Relaxed structures from a DFT study of these cases:
- solid Tm(C17H29)2(BH4) (C17H29 has SMILES CC(C)(C)c1cc(C(C)(C)C)[c-](C(C)(C)C)c1); molecular crystal
- gaseous Tm(C17H29)2(BH4) (C17H29 has SMILES CC(C)(C)c1cc(C(C)(C)C)[c-](C(C)(C)C)c1)

They can include metastable forms, forms that only their symmetry keeps from distorting, and reference structures, such as a clean host or a free molecule. Many lattices were held, and may come from another functional.

The crystal (Tm(C17H29)2(BH4)), relaxed in rev-vdW-DF2 with the lattice free:
{"group": "C2/c", "cell": {"a": 10.4, "b": 16.003, "c": 19.895, "beta": 103.71}, "sites": [["B", "4e", 0, 0.4946, 0.75], ["C", "8f", 0.0224, 0.305, 0.1257], ["C", "8f", 0.0407, 0.2362, 0.3509], ["C", "8f", 0.0692, 0.3718, 0.3832], ["C", "8f", 0.0804, 0.1411, 0.5488], ["C", "8f", 0.1091, 0.2868, 0.6853], ["C", "8f", 0.1181, 0.0727, 0.6662], ["C", "8f", 0.1539, 0.3508, 0.0414], ["C", "8f", 0.16, 0.3092, 0.1119], ["C", "8f", 0.1737, 0.2582, 0.3482], ["C", "8f", 0.1815, 0.3532, 0.5857], ["C", "8f", 0.1838, 0.0986, 0.6076], ["C", "8f", 0.1923, 0.345, 0.3701], ["C", "8f", 0.1999, 0.1176, 0.2934], ["C", "8f", 0.2185, 0.2212, 0.1112], ["C", "8f", 0.2206, 0.0158, 0.5768], ["C", "8f", 0.2296, 0.3126, 0.658], ["C", "8f", 0.2494, 0.3625, 0.1683], ["H", "8f", 0.0002, 0.1736, 0.1582], ["H", "8f", 0.0004, 0.0962, 0.5278], ["H", "8f", 0.0292, 0.0348, 0.6443], ["H", "8f", 0.0346, 0.1964, 0.566], ["H", "8f", 0.0394, 0.4538, 0.8021], ["H", "8f", 0.0468, 0.2403, 0.6525], ["H", "8f", 0.0473, 0.342, 0.6875], ["H", "8f", 0.0498, 0.4345, 0.3995], ["H", "8f", 0.0868, 0.1259, 0.6932], ["H", "8f", 0.0929, 0.4592, 0.2422], ["H", "8f", 0.0934, 0.3137, 0.9989], ["H", "8f", 0.1073, 0.4021, 0.5874], ["H", "8f", 0.1112, 0.4141, 0.0389], ["H", "8f", 0.1217, 0.0864, 0.3132], ["H", "8f", 0.1252, 0.1606, 0.5064], ["H", "8f", 0.1305, 0.0227, 0.0615], ["H", "8f", 0.137, 0.3078, 0.5455], ["H", "8f", 0.1386, 0.2614, 0.7381], ["H", "8f", 0.1461, 0.1403, 0.8347], ["H", "8f", 0.1539, 0.1818, 0.0718], ["H", "8f", 0.1549, 0.1416, 0.2414], ["H", "8f", 0.1838, 0.2754, 0.9011], ["H", "8f", 0.1858, 0.0338, 0.7046], ["H", "8f", 0.2059, 0.4798, 0.8853], ["H", "8f", 0.2184, 0.4285, 0.1642], ["H", "8f", 0.2269, 0.4303, 0.7116], ["H", "8f", 0.2322, 0.1896, 0.1616], ["H", "8f", 0.2346, 0.1172, 0.43], ["H", "8f", 0.2411, 0.4737, 0.4696], ["H", "8f", 0.2455, 0.1438, 0.9673], ["H", "8f", 0.2471, 0.3398, 0.2206], ["Tm", "4e", 0, 0.3421, 0.25]]}

A free molecule (1 B, 34 C, 62 H and 1 Tm atoms), relaxed in rev-vdW-DF2:
98
pbc="F F F"
H -3.628 -1.983 -2.123
H -2.758 -2.537 -0.67
H -3.071 -3.672 -2.002
H 0.589 -2.984 -2.44
H -0.631 -4.258 -2.161
H -0.229 -3.116 -0.863
H -2.416 -1.721 -4.341
H -1.947 -3.44 -4.209
H -0.705 -2.192 -4.489
H -0.215 2.756 3.736
H -0.474 3.188 2.027
H 0.618 4.165 3.032
H 3.05 2.252 0.913
H 2.493 3.883 1.38
H 1.478 2.865 0.338
H 2.008 1.803 4.512
H 2.789 3.271 3.856
H 3.368 1.656 3.371
H 2.275 2.31 -4.753
H 1.112 0.983 -4.954
H 2.368 0.893 -3.682
H 2.411 2.603 -1.865
H 2.166 3.926 -3.025
H 1.094 3.779 -1.62
H -0.812 3.865 -3.544
H -0.845 2.539 -4.729
H 0.434 3.781 -4.802
H -0.512 3.822 -0.054
H -1.999 4.721 -0.42
H -0.849 4.364 -1.715
H -2.714 3.133 -3.113
H -3.803 3.744 -1.84
H -3.789 2.008 -2.256
H -3.533 1.502 0.151
H -3.416 3.221 0.559
H -2.132 2.099 1.072
H 3.98 -3.569 2.127
H 3.809 -1.973 2.889
H 3.769 -2.128 1.106
H 1.979 -3.486 0.023
H 2.183 -4.801 1.2
H 0.573 -4.114 0.92
H 0.644 -3.831 3.614
H 1.879 -2.747 4.295
H 2.342 -4.339 3.637
H -1.556 -3.405 0.923
H -2.559 -3.804 2.333
H -0.807 -4.031 2.41
H -0.636 -2.459 4.519
H -2.418 -2.493 4.451
H -1.547 -0.934 4.495
H -2.876 -0.212 2.539
H -3.651 -1.799 2.407
H -2.807 -1.106 1.001
H 0.692 -0.542 -3.415
H -2.703 -0.075 -0.779
H 2.981 -0.197 1.873
H -1.178 0.856 2.408
H 3.887 -0.764 -0.528
H 3.12 -0.646 -2.412
H 2.425 0.548 -0.946
H 2.033 -1.445 -0.924
C -2.809 -2.628 -1.765
C -0.373 -3.205 -1.952
C -1.645 -2.409 -3.961
C 0.278 3.137 2.828
C 2.167 2.844 1.2
C 2.47 2.243 3.615
C 1.676 1.565 -4.208
C 1.644 3.205 -2.374
C -0.184 3.175 -4.119
C -1.305 3.957 -0.805
C -3.156 2.901 -2.136
C -2.829 2.339 0.257
C 3.465 -2.599 2.051
C 1.636 -3.865 0.997
C 1.673 -3.475 3.494
C -1.593 -3.374 2.022
C -1.519 -1.961 4.098
C -2.773 -1.212 2.094
C -1.48 -2.255 -2.435
C 1.473 2.257 2.438
C 0.735 2.305 -3.233
C -2.077 2.653 -1.054
C 1.941 -2.844 2.109
C -1.488 -1.935 2.55
C -0.049 -0.098 -2.756
C -1.798 0.131 -1.341
C 1.902 -0.274 1.978
C -0.275 0.286 2.211
C -1.104 -0.811 -2.136
C 1.031 0.826 2.167
C -0.12 1.293 -2.435
C -1.231 1.444 -1.508
C 1.175 -1.505 1.992
C -0.23 -1.15 2.121
B 2.911 -0.586 -1.222
Tm 0.53 -0.107 -0.223

A free molecule (1 B, 34 C, 62 H and 1 Tm atoms), relaxed in rev-vdW-DF2:
98
pbc="F F F"
H -3.623 -2.002 -2.129
H -2.764 -2.538 -0.663
H -3.057 -3.686 -1.988
H 0.603 -2.977 -2.395
H -0.609 -4.254 -2.093
H -0.225 -3.08 -0.819
H -0.671 -2.219 -4.463
H -2.39 -1.766 -4.342
H -1.901 -3.478 -4.181
H -0.187 2.751 3.75
H -0.487 3.178 2.046
H 0.62 4.165 3.025
H 3.016 2.265 0.855
H 2.443 3.893 1.313
H 1.421 2.845 0.311
H 2.07 1.829 4.478
H 2.821 3.297 3.789
H 3.4 1.682 3.303
H 2.238 2.327 -4.764
H 1.081 0.992 -4.959
H 2.343 0.911 -3.692
H 2.386 2.629 -1.88
H 2.123 3.946 -3.043
H 1.062 3.796 -1.632
H -0.854 3.864 -3.542
H -0.888 2.533 -4.723
H 0.382 3.783 -4.81
H -0.541 3.827 -0.048
H -2.036 4.714 -0.413
H -0.885 4.363 -1.71
H -2.751 3.122 -3.098
H -3.84 3.72 -1.819
H -3.81 1.984 -2.238
H -3.542 1.484 0.17
H -3.432 3.203 0.579
H -2.139 2.089 1.083
H 4.005 -3.555 2.109
H 3.831 -1.958 2.869
H 3.781 -2.116 1.087
H 1.991 -3.489 0.019
H 2.209 -4.798 1.2
H 0.593 -4.121 0.927
H 0.678 -3.829 3.617
H 1.91 -2.734 4.289
H 2.38 -4.326 3.635
H -1.547 -3.416 0.937
H -2.534 -3.816 2.357
H -0.781 -4.035 2.418
H -0.605 -2.462 4.526
H -2.387 -2.496 4.468
H -1.516 -0.937 4.504
H -3.633 -1.814 2.427
H -2.798 -1.118 1.017
H -2.864 -0.224 2.554
H 0.678 -0.533 -3.418
H -2.706 -0.087 -0.764
H 2.99 -0.189 1.858
H -1.17 0.849 2.413
H 3.89 -0.739 -0.549
H 3.11 -0.638 -2.429
H 2.415 0.559 -0.966
H 2.039 -1.435 -0.928
C -2.804 -2.639 -1.758
C -0.361 -3.195 -1.908
C -1.615 -2.44 -3.943
C 0.283 3.135 2.83
C 2.13 2.847 1.155
C 2.504 2.265 3.565
C 1.645 1.578 -4.216
C 1.611 3.224 -2.387
C -0.227 3.175 -4.12
C -1.336 3.954 -0.798
C -3.186 2.884 -2.119
C -2.842 2.325 0.273
C 3.484 -2.587 2.034
C 1.656 -3.866 0.997
C 1.705 -3.466 3.491
C -1.573 -3.382 2.036
C -1.49 -1.964 4.108
C -2.758 -1.224 2.11
C -1.471 -2.263 -2.418
C 1.476 2.262 2.416
C 0.704 2.314 -3.237
C -2.099 2.644 -1.042
C 1.963 -2.839 2.103
C -1.468 -1.942 2.56
C -0.063 -0.094 -2.756
C -1.804 0.125 -1.331
C 1.913 -0.27 1.969
C -0.266 0.282 2.212
C -1.11 -0.813 -2.131
C 1.038 0.827 2.161
C -0.14 1.297 -2.434
C -1.247 1.441 -1.5
C 1.19 -1.504 1.987
C -0.216 -1.154 2.123
B 2.909 -0.572 -1.237
Tm 0.53 -0.104 -0.225
